{"compound": "ZrVSiN", "space_group": "R3m", "method": "PET-OMat-S (machine-learned potential)", "E_form [eV/atom]": -0.83}
{"compound": "ordered MoSe0.25Te1.75", "space_group": "P3m1", "method": "rev-vdW-DF2", "a-axis lattice constant [angstrom]": 3.518, "unit cell dimension c [angstrom]": 27.96, "mass per unit volume [g/cc]": 7.514, "avg. NN distance rNN [angstrom]": 2.708, "minimum first-shell distance around Mo [angstrom]": 2.578, "distance from molybdenum to the furthest atom in its first coordination sphere [angstrom]": 2.743}
{"compound": "AlTaSe4", "space_group": "P-6m2", "method": "PET-OMat-S (machine-learned potential)", "remark": "doubtful: it includes the strain energy of another functional's geometry", "E_form [eV/atom]": -0.55}
{"compound": "Pd2GeSi", "space_group": "Pmc21", "system": "+3.6% shear strain between [001] and [100]", "method": "PET-MAD-S 1.6 (machine-learned potential)", "total energy per atom referenced to zero strain [meV atom⁻¹]": 4.207, "shear stress [GPa]": 2.458}
{"compound": "Ti2WSi2Ge4", "space_group": "C2", "system": "+1.6% strain applied along the [010] axis", "method": "r²SCAN", "average DOS within approximately ±0.2 eV of the Fermi level [states/eV per atom]": 0.286, "total energy per atom referenced to zero strain [meV atom⁻¹]": 3.158, "σ (uniaxial, tension positive) [GPa]": 4.256}
{"compound": "MnAl", "space_group": "Pm-3m", "method": "vdW-DF-cx", "cell volume per atom [Å3/atom]": 12.4}
{"compound": "HfMo2N3", "space_group": "C2/m", "system": "-1.6% strain applied along the [010] axis", "method": "GGA-PBE", "cell volume per atom [Å3/atom]": 10.6}
{"compound": "Ti3V2S2Se8", "space_group": "P3m1", "system": "on the lattice of Zr3V2S2Se8", "method": "PBE+D3(BJ)", "magnetic moment [μB per atom]": 0.14}
{"compound": "ordered K0.5Na0.5H2N", "space_group": "Pm", "system": "at a pressure of 3 GPa", "method": "r²SCAN", "remark": "doubtful", "hole eff. mass (directional harmonic avg.) [mₑ]": 1.238}
{"compound": "SnSb2Te4", "system": "2D form, under an in-plane biaxial strain of +0.8%", "method": "GGA-PBE", "avg. NN distance rNN [angstrom]": 3.087, "distance between the outermost atomic planes [angstrom]": 11.05, "minimum first-shell distance around Te [angstrom]": 3.022, "distance from tellurium to the furthest atom in its first coordination sphere [angstrom]": 3.215}
{"compound": "W2MoReTe8", "space_group": "Pm", "method": "PBE+D3(BJ)", "a-axis lattice constant [angstrom]": 6.277, "lattice constant b [angstrom]": 3.441, "unit cell dimension c [angstrom]": 13.59, "mass per unit volume [g/cc]": 9.478, "avg. NN distance rNN [angstrom]": 2.714, "∠(a, c) of the conventional cell [deg]": 94.47}
{"compound": "Mg2TiSiO6", "space_group": "R3", "system": "+2% strain applied along the [0001] axis", "method": "rigid-ion Morse (force field)", "total energy per atom referenced to zero strain [meV atom⁻¹]": 3.246, "σ (uniaxial, tension positive) [GPa]": 5.266}
{"compound": "MoSeS", "space_group": "P-3m1", "method": "r2SCAN+D3(BJ)", "a-axis lattice constant [angstrom]": 3.233, "unit cell dimension c [angstrom]": 25.34, "mass per unit volume [g/cc]": 5.994, "avg. NN distance rNN [angstrom]": 2.464, "minimum first-shell distance around S [angstrom]": 2.416, "distance from sulfur to the furthest atom in its first coordination sphere [angstrom]": 2.416}
{"compound": "Al", "method": "GGA-PBEsol", "average DOS within approximately ±0.2 eV of the Fermi level [states/eV per atom]": 0.403, "avg. Fermi velocity vF [10⁵ m/s]": 14.49}
{"compound": "ordered Si0.5Ge2.5Sb4", "space_group": "Pm", "method": "DFT-LDA", "E_form [eV/atom]": 0.34}
{"compound": "LiBPbO4", "space_group": "I-4", "method": "DFT-LDA", "hole eff. mass (directional harmonic avg.) [mₑ]": 2.603}
{"compound": "InGaScAlO6", "space_group": "Cm", "system": "+0.75% biaxial strain in the (001) plane", "method": "MACE-MPA-0 (machine-learned potential)", "total energy per atom referenced to zero strain [meV atom⁻¹]": 1.210, "average of the two in-plane principal stresses (tension taken as positive) [GPa]": 2.100}
{"compound": "MnCoB8", "space_group": "P2/m", "system": "biaxially strained by +3% in the (001) plane", "method": "GGA-PBE", "average DOS within approximately ±0.2 eV of the Fermi level [states/eV per atom]": 0.355, "electron spin polarization in an energy window around EF [%]": 3.17, "largest on-site spin moment [μB]": 0.600, "total energy per atom referenced to zero strain [meV atom⁻¹]": 18.59, "average of the two in-plane principal stresses (tension taken as positive) [GPa]": 13.22}
{"compound": "LaLuSi2O7", "space_group": "C2", "system": "lattice parameters set to YLuSi2O7 values", "method": "GGA-PBEsol", "avg. NN distance rNN [angstrom]": 1.732, "average La-site bond length (6 nearest neighbors) [angstrom]": 2.373}
{"compound": "ordered GeSe0.75Te0.25", "space_group": "Pm", "system": "ε_biax = -3.6% in the (001) plane, all other strains zero", "method": "r2SCAN+rVV10", "total energy per atom referenced to zero strain [meV atom⁻¹]": 22.16, "average of the two in-plane principal stresses (tension taken as positive) [GPa]": -4.208}
{"compound": "ordered Cd0.25Zn0.75S", "space_group": "P3m1", "system": "+1.6% strain applied along the [0001] axis", "method": "GGA-PBE", "average strain perpendicular to the loading direction [%]": -0.419}
{"compound": "CoNiCu", "space_group": "I4mm", "method": "EAM (force field)", "lowest zone-centre optic mode frequency (negative when imaginary) [cm-1]": 165.9}
{"compound": "NaLuHf2O6", "space_group": "Pmm2", "method": "GGA-PBE", "conduction-band effective mass [mₑ]": 0.44}
{"compound": "BaCuP", "space_group": "P63/mmc", "system": "at a pressure of 1 GPa", "method": "BLYP", "average DOS within approximately ±0.2 eV of the Fermi level [states/eV per atom]": 0.147}
{"compound": "Li2SnWO6", "space_group": "R3", "method": "mBJ", "hole eff. mass (directional harmonic avg.) [mₑ]": 4.059}
{"compound": "ordered Ge0.5Si0.5O2", "space_group": "Fmmm", "method": "r²SCAN", "distance from oxygen to the furthest atom in its first coordination sphere [angstrom]": 1.722}
{"compound": "Ru2Ir2Cu3Al7", "space_group": "P4mm", "method": "PET-OMat-S (machine-learned potential)", "cell volume per atom [Å3/atom]": 13.4}
{"compound": "4H-ZnSe", "system": "biaxially strained by +1.2% in the (0001) plane", "method": "GGA-PBEsol", "a-axis lattice constant [angstrom]": 4.031, "unit cell dimension c [angstrom]": 12.95, "mass per unit volume [g/cc]": 5.260, "avg. NN distance rNN [angstrom]": 2.447, "minimum first-shell distance around Se [angstrom]": 2.443, "distance from selenium to the furthest atom in its first coordination sphere [angstrom]": 2.459, "measured": "unstrained ZnSe (zincblende, F-43m): density = 5.27 g/cm³"}
{"compound": "ordered In0.5Al0.5P0.5As0.5", "space_group": "Pmm2", "system": "sheared by +1.5% between the [100] and [001] axes", "method": "PBEsol+D3(BJ)", "calculated smallest direct gap [eV]": 1.156}
{"compound": "Bi3AlO6", "space_group": "R3", "method": "PBE+D3(BJ)", "calculated band gap [eV]": 2.35}
{"compound": "ordered Ga0.5Al0.5N", "space_group": "P3m1", "system": "ordered P3m1 structure with 25% unlike-atom pairs", "method": "HSE06@PBE", "calculated band gap [eV]": 3.72}
{"compound": "Hf3CrC2N2", "space_group": "P4mm", "method": "GGA-PBE", "calculated band gap [eV]": 0.00}